a shorted capacitor of tetragonal (P4mm) PbZr0.5Ti0.5O3 (001) between TiN(001) electrodes, 16 cation planes thick, ending in (Zr,Ti)O2 below and PbO above, ordered alloy, rock-salt TiN strained to fit the film, abrupt single-domain model, polarized toward the top interface, at the interface that the polarization points away from
functional: r2SCAN+rVV10
remark: not checked against measurements; the electrode is strained by up to 5.5%
Ti(film)–N(electrode) contacts per unit interface area: 3.1 per nm²
length of the shortest contact between titanium in the film and nitrogen in the electrode: 2.42 Å
mean separation of film Ti and electrode N atoms in contact across the interface: 2.42 Å
area-normalized count of contacts between Ti in the film and Ti in the electrode: 12.6 per nm²
shortest Ti(film)–Ti(electrode) distance: 3.12 Å
mean contact length d_mean between the film's titanium and the electrode's titanium: 3.12 Å